First-principles data

reaction SiH3CH3* → SiH2CH3* + H* on Si-terminated Mo3Si(110) precovered with 3.0 CO per nm², surface cell area 1.35 nm²
functional: rev-vdW-DF2
length of the breaking Si-H bond in the transition state: 1.73 angstrom
magnitude of the imaginary frequency at the transition state in the rigid-slab approximation: 66 1/cm
net Bader charge on the adsorbate in the activated complex: -0.52 e
ZPE correction to the forward barrier: -0.04 eV

bare Pd(111), surface Pd atom (bonded to H and 9 Pd, and to Si of the adsorbate; 0.1 Å above the adsorbate-free surface's top heavy atom; one of 6 alike) beside reacted trisilylamine (split into H6NSi3 (on Pd) and 3 × H (on Pd)), coverage 0.95 per nm²
functional: RPBE ΔSCF on r2SCAN+rVV10 geometries
remark: its lab check passed, but had no case like this; other products may be lower
Pd 3d5/2 binding energy (referenced to the Fermi level, calibrated to one measured line): 335.91 eV
binding energy offset of the palladium 3d5/2 photoemission peak from the substrate's own peak: 0.83 eV

amorphous indium gallium oxide with an atomic In:Ga ratio of 1:1, O atom (bonded to 2 In and 2 Ga at 1.85 to 2.49 Å), pristine, quenched model 7
functional: DFT (r2SCAN)
remark: such values missed their lab check; a learned potential made the glass
¹⁷O QCC (C_Q): 3.48 MHz
asymmetry parameter of the nuclear quadrupole interaction: 0.52

polar orthorhombic (Pca21) Hf0.5Zr0.5O2 with Ba on 3.12% of the cation sites and compensating vacancies on 1.56% of the O sites, in-plane cell vectors of the polar phase's (111) plane scaled by -2% biaxial strain, own orientation of lowest energy, one special quasi-random Zr16Hf15BaO63 cell
functional: DFT-LDA
remark: not checked against measurements
min(apc, bpc, cpc): 4.965 angstrom
pseudocubic lattice parameter bpc, with apc ≤ bpc ≤ cpc: 5.000 angstrom
length of the longest pseudocubic cell edge: 5.172 angstrom

clean rutile TiO2 (110) surface, ordered monolayer of the carboxylic acid C12H24O2 (R-COOH → RCOO* + H*, R = undecyl, H* on a surface anion), coverage 5.23 molecules nm⁻², 2 per surface cell
functional: BEEF-vdW on rev-vdW-DF2 geometries
remark: not checked against measurements; sensitive to the slab's thickness; not every molecule is bonded to the surface; protons moved, so the layer isn't quite the equation's product
energy of reaction per attached molecule starting from the unfunctionalised substrate and the gas (negative if downhill): -1.64 eV

6-layer stack of BN in Ab Bc Ca Bc Ca Ab stacking, stacking sequence read from the bottom up, capital letters denote anions
functional: optB86b-vdW
remark: not checked against measurements
interlayer distance between the facing atomic planes of layers 1 and 2 from the bottom: 3.258 angstrom
interlayer distance between the facing atomic planes of layers 2 and 3 from the bottom: 3.249 angstrom
interlayer distance between the facing atomic planes of layers 3 and 4 from the bottom: 3.245 angstrom
interlayer distance between the facing atomic planes of layers 4 and 5 from the bottom: 3.247 angstrom
interlayer distance between the facing atomic planes of layers 5 and 6 from the bottom: 3.258 angstrom

HZO (HfZrO4) (#7), complex formed by a F atom occupying an O lattice site and a Sr atom occupying a Hf lattice site, chemically ordered alloy, most stable configuration at every charge state
functional: hybrid DFT (HSE06)
remark: unreliable, as a carrier is only weakly bound; not checked against measurements
∂E^f/∂ε_biax, (001) plane, tensile ε > 0, q = -3, EF = VBM: -164 meV/%
first derivative of the defect formation energy with respect to tensile strain, [100] uniaxial stress, q = -3, Fermi level pinned at the top of the valence band: -5 meV/%

grain-boundary diffusion of Co along the (10-11)[1-210] symmetric tilt boundary of hcp Ru
functional: DFT (r2SCAN)
remark: this method missed its lab check
Ea along [1-210], with any defect formation energy included: 3.92 eV
Ea along [10-1-2], with any defect formation energy included: 4.51 eV
activation energy in the easiest direction minus the bulk value: -0.88 eV
lowest grain-boundary diffusion activation energy relative to bulk, including the segregation energy: -1.30 eV

H interstitial in amorphous In-Si-O (In:Si = 14:1), EF = E_CBM, μ = ½E(H2)
functional: HISS
remark: a learned potential made the glass; not checked against measurements; some of its traps are shallow in r2SCAN, and may ionise in a larger cell
root-mean-square deviation of the formation energy from its site average, charge -1: 0.54 eV

amorphous In-Ga oxide (In:Ga = 1:2), O atom (bonded to 2 In and 2 Ga; 2.64 Å from the defect) at an O vacancy (charge +2; the missing O was bonded to 3 In and 1 Ga; nearest metals In at 2.3 Å, In at 2.3 Å, Ga at 2.5 Å, In at 2.9 Å and Ga at 3.6 Å)
functional: DFT (r2SCAN)
remark: such values missed their lab check; a learned potential made the glass; includes a lasting rearrangement of the glass
¹⁷O QCC (C_Q): 0.82 MHz
asymmetry parameter of the nuclear quadrupole interaction: 0.70

amorphous indium zinc oxide with an atomic In:Zn ratio of 1:1, O atom (bonded to 4 In; 3.27 Å from the defect) at an O vacancy (charge +2; the missing O was bonded to 3 In and 1 Zn; nearest metals In at 2.0 Å, Zn at 2.2 Å, In at 2.4 Å, In at 2.5 Å and In at 3.5 Å)
functional: DFT (r2SCAN)
remark: not checked against measurements; a learned potential made the glass; without the cell's charged background, about 0.2 eV higher per unit of positive charge; with the core hole its sign may differ
O 1s binding energy shift in the initial-state approximation, relative to the O mean in the pristine film: 0.26 eV
ΔEB(O 1s, initial state) with respect to the same site in the defect-free cell: -0.14 eV

amorphous oxide with a metal composition of In:Ga:Zn = 2:1:1, O atom (neighbours Ga at 1.80 Å (which has 4 O), In at 2.05 Å (6 O), In at 2.16 Å (6 O); 2.2 Å from the defect) at an O vacancy (charge +2; the missing O was bonded to 1 In and 2 Ga; nearest metals Ga at 2.3 Å, In at 2.5 Å, Ga at 2.6 Å, In at 3.1 Å and In at 3.6 Å), 1 eV broadening, energies calibrated against the measured ZnO peak
functional: r2SCAN with half a core hole
remark: such values missed their lab check; a learned potential made the glass
O K-edge absorption onset at a cross section of 0.25 Mb: 532.31 eV
O K-edge XAS centroid (528–548 eV): 538.77 eV
O K-edge NEXAFS peak position (1st of 4): 534.8 eV
photon energy of O K-edge absorption peak 2 of 4: 537.1 eV
O K-edge XAS peak energy E_peak (3rd of 4): 540.7 eV
energy position of peak 4 of 4 in the O K-edge X-ray absorption near-edge structure: 545.3 eV

hydroxylated (-111) surface of monoclinic ZrO2 with 4.5 bridging OH groups per nm², S atom (bonded to 6 F) of intact adsorbed SF6, coverage = 0.75/nm2
functional: r2SCAN+rVV10
distance from S to its nearest bonded F neighbour: 1.56 angstrom
longest S–F bond: 1.60 angstrom
height h above the top non-H atom of the adsorbate-free slab: 2.2 angstrom

bare GaP(110) surface, etch step *GaF + HF(g) → *GaF-F + H (on 1 P) (HF splitting its H-F bond; once the site has reacted with 1 HF), 1.25 nm² surface cell
functional: RPBE//r2SCAN+rVV10
remark: not checked against measurements; other bonds change too; the product isn't quite the equation's
reaction energy from the separated reactants to the product: -0.56 eV

Si(110), with one H on each top Si atom, etch step (*Si)(*SiH)2Si(CH3) + HF(g) → (*Si)(*SiH)SiF(CH3) + *SiH2 (HF breaking the Si-Si chain bond), 1.25 nm² cell
functional: r2SCAN+rVV10
remark: not checked against measurements
adsorption energy of the pre-reaction complex (negative if exothermic): -0.19 eV
reaction energy from separated reactants to product: 0.19 eV
net energy change from non-interacting reactants to product at the preferred site among those tested: 0.08 eV

a-SiO2 with 2.1 OSiMe3/nm² and 2.1 OH/nm², etch step (*O)3Si(OH) + HF(g) + H2O(g) → (*O)3SiF + H2O(g) + H2O(g) (HF replacing OH, with H2O as the proton's relay), surface Si with pre-reaction bonds to O of 1.60, 1.61, 1.62 and 1.65 Å, of which the 1.62 Å one breaks, lateral cell area 1.45 nm²
functional: transition-state theory on HSE06-D3(BJ)//r2SCAN+rVV10 with a ωB97M-V cluster correction
remark: r2SCAN+rVV10 missed its lab check on barriers; one patch of a glass that a learned potential made; one site of one small amorphous model; the products lie above the transition state
log₁₀ of the surface reaction rate constant k (s⁻¹) from the adsorbed state at 25 °C: -3.7
log₁₀ of the surface reaction rate constant k (s⁻¹) from the adsorbed state at 250 °C: 2.7
log₁₀ of the surface reaction rate constant k (s⁻¹) from the adsorbed state at 600 °C: 6.0

a shorted capacitor of wurtzite Al0.67Sc0.33N (0001) between Ti-ended TiN(111) electrodes, 8 cation planes thick, ordered alloy with zigzag chains of the rarer cation, rock-salt TiN strained to fit the film, single domain, with Y in place of all the outermost cations at its top interface, at the top electrode
functional: PBEsol with a finer k-mesh on r2SCAN+rVV10 geometries
remark: the same calculation in r2SCAN+rVV10 missed its lab check; the electrode is strained by up to 5.6%; an interface reacted; carriers spilled into the film in r2SCAN+rVV10, so barriers and fields reflect a pinned band edge, not the interface; includes any change in the interface's bonding
Φn(P away from electrode) − Φn(P toward electrode): -1.54 eV

a single Ag adatom on Cu(111) under 3% of biaxial tension
functional: transition-state theory on RPBE with r2SCAN+rVV10's prefactor
remark: not checked against measurements; only a scale, as the barrier is under 3 kT
site-to-site jump frequency per path along the easiest direction at 25 °C: 2.4e+11 s⁻¹
site-to-site jump frequency per path along the easiest direction at 100 °C: 3.3e+11 s⁻¹
site-to-site jump frequency per path along the easiest direction at 250 °C: 4.9e+11 s⁻¹
site-to-site jump frequency per path along the easiest direction at 400 °C: 6.2e+11 s⁻¹

Ta-site La in amorphous Ni50Ta50, arithmetic mean over sites
functional: PBEsol on r2SCAN geometries
remark: not checked against measurements; a learned potential made the glass; only 2 sites gave a value
substitution energy with bulk La and bulk Ta as reference states: 2.32 eV

monoclinic hafnium oxide (#14), complex formed by a Zr atom occupying a Hf lattice site and Cu at an interstitial site, lowest formation energy configuration for each q
functional: hybrid DFT (HSE06)
remark: the supercell may bias an open shell's anisotropy; not checked against measurements
thermodynamic transition level ε(+2/+1) relative to the valence band maximum at a hydrostatic volumetric strain of -1.5%: 2.435 eV
thermodynamic transition level ε(+2/+1) relative to the valence band maximum at a hydrostatic volumetric strain of +1.5%: 2.472 eV
thermodynamic transition level ε(+2/+1) relative to the valence band maximum under -2% biaxial strain in the (001) plane: 2.408 eV
thermodynamic transition level ε(+2/+1) relative to the valence band maximum under +2% biaxial strain in the (001) plane: 2.479 eV
(+2/+1) charge transition level above the VBM at -1% strain under uniaxial stress along [100]: 2.430 eV
(+2/+1) charge transition level above the VBM at +1% strain under uniaxial stress along [100]: 2.473 eV

C/Ni2Al3(10-11) adlayer system with atomic C on the Al termination, surface cell area 1.21 nm²
functional: rev-vdW-DF2
remark: not checked against measurements; the surface itself rearranges; lies above a mixture of thinner and denser layers in rev-vdW-DF2
E_form per adsorbate (mean, 5.8 nm⁻², reference states CH4(g), H2(g)): 1.82 eV
E_form per adsorbate (mean, 8.3 nm⁻², reference states CH4(g), H2(g)): 1.96 eV

MoC (P-6m2), V migration by the interstitial mechanism
functional: DFT (r2SCAN)
remark: not checked against measurements
migration energy in the (001) plane: 1.75 eV
upper bound on the migration barrier for three-dimensional diffusion: 2.85 eV
formation energy of the highest transition state for V migration, referenced to bulk V: 8.22 eV

reactant complex of the gas-phase oxidative addition Ru(Me-amd)2(CO) + CH3CH2I → Ru(Me-amd)2(C2H5)I(CO), singlet; Me-amd: N,N'-dimethylacetamidinate
functional: ωB97X-D3(BJ)
r_C–I (bond cleaved in the reaction): 2.13 angstrom
C-I Mayer bond order (bond broken by the reaction): 1.01
Ru-C bond distance (bond that forms during the reaction): 3.69 angstrom
bond order (Mayer) of the Ru–C bond formed on going from reactants to products: 0.00
Ru-I bond distance (bond that forms during the reaction): 2.65 angstrom
bond order (Mayer) of the Ru–I bond formed on going from reactants to products: 0.61

the reaction Si3H8* → SiH3SiHSiH3* + H* on Co/Si-terminated CoSi(100) precovered with 0.6 iPr-dad per nm², 1.56 nm² cell, iPr-dad: 1,4-diisopropyl-1,4-diazabutadiene
functional: RPBE//rev-vdW-DF2
reverse barrier referenced to the products adsorbed separately: 0.78 eV
transition-state energy relative to the gas-phase reactant: -1.53 eV

Ni (Fm-3m), free-standing 0.87 nm diameter [110] nanowire, 14 atoms per repeat
functional: DFT (PBEsol)
proportion of bulk bonds up to 2.94 Å long missing from the unrelaxed as-cut structure: 25 %
undercoordinated atom fraction (as cut, before relaxation): 71 %

amorphous oxide with a metal composition of In:Ga:Zn = 1:2:1, In atom (bonded to 5 O; 3.82 Å from the defect) at an O vacancy (charge +2; the missing O was bonded to 2 Ga and 1 Zn; nearest metals Zn at 2.1 Å, Ga at 2.3 Å, Ga at 2.9 Å, Ga at 3.0 Å and Zn at 3.7 Å)
functional: HSE06 on r2SCAN geometries
remark: such values missed their lab check, which had only other elements; a learned potential made the glass
¹¹⁵In C_Q: 100 MHz

amorphous In-Ga-Zn oxide (In:Ga:Zn = 2:1:2), In atom (bonded to 6 O; 2.76 Å from the defect) at interstitial H (charge -1; as a hydroxyl; nearest metals In at 2.6 Å, Zn at 2.6 Å, Zn at 2.6 Å, In at 2.7 Å and In at 2.8 Å)
functional: DFT (r2SCAN)
remark: not checked against measurements; a learned potential made the glass; it may ionize in a larger cell; metals trap two of the electrons, and in HSE06 such forms are almost never as stable as charge +1; without the cell's charged background, about 0.2 eV higher per unit of positive charge; with the core hole its sign may differ
In 1s binding energy shift in the initial-state approximation, relative to the In mean in the pristine film: 0.37 eV
ΔEB(In 1s, initial state) with respect to the same site in the defect-free cell: -0.05 eV

interstitial H in amorphous In-Al oxide (In:Al = 2:1), Fermi level at the conduction band minimum, against ½H2
functional: HSE06 (relaxed in HSE06)
remark: a learned potential made the glass; not checked against measurements
root-mean-square deviation of the formation energy from its site average, charge +1: 0.16 eV
standard deviation of the formation energy over sites in charge state -1 (only hydride configurations counted for charge -1): 0.23 eV

HCOO on Rh(211) with 1.7 hfac nm⁻² preadsorbed, 1.78 nm² cell, hfac: hexafluoroacetylacetonate
functional: optB88-vdW//rev-vdW-DF2
remark: the same calculation in rev-vdW-DF2 missed its lab check on clean surfaces; the layer has a lower arrangement that the search missed; the search may have missed a lower arrangement of the layer
formation energy E_f with respect to gaseous H2O, CH4 and H2: 0.51 eV

V single atom on a free-standing 1H-MoTe2 monolayer with a single O-for-Te substitution in the top Te layer
functional: rev-vdW-DF2 on r2SCAN+rVV10 geometries
remark: the same calculation in r2SCAN+rVV10 missed its lab check
depth of the deepest binding site below the free-atom energy (positive if bound): 4.12 eV
transition-state energy for penetration relative to the free atom: -1.45 eV
energy of the most strongly bound site measured from the adatom state on the pristine sheet: -2.11 eV
energy difference between the penetration transition state and an adatom on the pristine sheet, positive if the transition state is higher: 0.56 eV

Si0.5Ge0.5(100)-(2×1), with one H on each dimer atom, etch step (*GeH)(*Si)2Si(OH) + H2O(g) → (*Si)2Si(OH)2 + *GeH2 (H2O breaking the Si-Ge dimer bond), at the Si that starts bonded to O at 1.66, Si at 2.35, Si at 2.36 and Ge at 2.47 Å, whose 2.47 Å bond breaks, 1.22 nm² cell
functional: RPBE//r2SCAN+rVV10
remark: r2SCAN+rVV10 missed its lab check on barriers; one random arrangement of the alloy
Ea (from the adsorbed state): 1.36 eV

GeSi3 (#115), Nb atom occupying a Si lattice site, chemically ordered alloy, 2g lattice site, coordination shell of 2 Si and 2 Ge with mean radius 2.38 Å
functional: hybrid DFT (HSE06)
Δr(Nb) from the lattice site, q = 0: 0.01 angstrom